Computed values

Calculations on Pd8Cu2Sn [C2/m] with r2SCAN yield a plasma frequency of 4.04 eV, a root mean square (RMS) electron velocity on the Fermi surface of 3.89 ×10⁵ m/s, a ρ0λ product of 14.0 ×10⁻¹⁶ Ω m², a lowest free-carrier plasma energy of 3.73 eV, a maximum plasma frequency of 4.47 eV and a ρλ product along the best axis of 12.3 ×10⁻¹⁶ Ω m².
With r2SCAN, we obtain for NiGeP3 [Cc] a plasma frequency of 3.72 eV, a root mean square (RMS) electron velocity on the Fermi surface of 5.17 ×10⁵ m/s, a ρ0λ product of 20.0 ×10⁻¹⁶ Ω m², a lowest free-carrier plasma energy of 2.87 eV, a maximum plasma frequency of 4.32 eV and a ρλ product along the best axis of 15.2 ×10⁻¹⁶ Ω m².
With r2SCAN, we obtain for Ni3Rh3Pt [R-3] a plasma frequency of 4.07 eV, a root mean square (RMS) electron velocity on the Fermi surface of 2.67 ×10⁵ m/s, a ρ0λ product of 8.96 ×10⁻¹⁶ Ω m², a lowest free-carrier plasma energy of 3.88 eV, a maximum plasma frequency of 4.42 eV and a ρλ product along the best axis of 7.93 ×10⁻¹⁶ Ω m².
Calculations on Pd3Pt2Au [P4/mmm] with r2SCAN yield a plasma frequency of 5.77 eV, a root mean square (RMS) electron velocity on the Fermi surface of 3.84 ×10⁵ m/s, a ρ0λ product of 7.23 ×10⁻¹⁶ Ω m², a lowest free-carrier plasma energy of 5.16 eV, a maximum plasma frequency of 6.05 eV and a ρλ product along the best axis of 6.44 ×10⁻¹⁶ Ω m².
Calculations on Sc5Hf5Sn6 [Amm2] with r2SCAN yield a plasma frequency of 1.79 eV, a root mean square (RMS) electron velocity on the Fermi surface of 2.36 ×10⁵ m/s, a ρ0λ product of 38.1 ×10⁻¹⁶ Ω m², a lowest free-carrier plasma energy of 1.49 eV, a maximum plasma frequency of 2.22 eV and a ρλ product along the best axis of 25.6 ×10⁻¹⁶ Ω m².
With r2SCAN, we obtain for Mg3AgGa12 [P4/mmm] a plasma frequency of 8.53 eV, a root mean square (RMS) electron velocity on the Fermi surface of 12.6 ×10⁵ m/s, a ρ0λ product of 8.95 ×10⁻¹⁶ Ω m², a lowest free-carrier plasma energy of 8.02 eV, a maximum plasma frequency of 8.78 eV and a ρλ product along the best axis of 8.47 ×10⁻¹⁶ Ω m².
Calculations on FePd2Se2 [Ibam] with r2SCAN yield a plasma frequency of 1.96 eV, a root mean square (RMS) electron velocity on the Fermi surface of 2.29 ×10⁵ m/s, a ρ0λ product of 31.9 ×10⁻¹⁶ Ω m², a lowest free-carrier plasma energy of 1.90 eV, a maximum plasma frequency of 1.99 eV and a ρλ product along the best axis of 31.8 ×10⁻¹⁶ Ω m².
With r²SCAN+rVV10, we obtain for NiPtTe4 [P2/m] a plasma frequency of 4.02 eV, a root mean square (RMS) electron velocity on the Fermi surface of 5.47 ×10⁵ m/s, a ρ0λ product of 18.3 ×10⁻¹⁶ Ω m², a lowest free-carrier plasma energy of 3.82 eV, a maximum plasma frequency of 4.15 eV and a ρλ product along the best axis of 16.5 ×10⁻¹⁶ Ω m².
Calculations on Sc3MgNi [P2_1/m] with r2SCAN yield a plasma frequency of 1.79 eV, a root mean square (RMS) electron velocity on the Fermi surface of 2.00 ×10⁵ m/s, a ρ0λ product of 35.0 ×10⁻¹⁶ Ω m², a lowest free-carrier plasma energy of 1.34 eV, a maximum plasma frequency of 1.98 eV and a ρλ product along the best axis of 29.6 ×10⁻¹⁶ Ω m².
With r2SCAN, we obtain for ScTiCuZn [F-43m] a plasma frequency of 4.38 eV, a root mean square (RMS) electron velocity on the Fermi surface of 4.73 ×10⁵ m/s, a ρ0λ product of 12.7 ×10⁻¹⁶ Ω m² and a charge-current spin polarization Pj of -42 %.
With r2SCAN, we obtain for AgGa [P-6m2] a plasma frequency of 7.87 eV, a root mean square (RMS) electron velocity on the Fermi surface of 12.7 ×10⁵ m/s, a ρ0λ product of 10.6 ×10⁻¹⁶ Ω m², a lowest free-carrier plasma energy of 7.84 eV, a maximum plasma frequency of 7.89 eV and a ρλ product along the best axis of 10.5 ×10⁻¹⁶ Ω m².
With r²SCAN+rVV10, we obtain for La5GeS4 [I4/m] a plasma frequency of 4.21 eV, a root mean square (RMS) electron velocity on the Fermi surface of 6.55 ×10⁵ m/s, a ρ0λ product of 18.6 ×10⁻¹⁶ Ω m², a lowest free-carrier plasma energy of 4.03 eV, a maximum plasma frequency of 4.56 eV and a ρλ product along the best axis of 16.0 ×10⁻¹⁶ Ω m².